Computed values

trigonal Ta6V13WS38 [P-3] by DFT-r2SCAN → bulk modulus B 43 GPa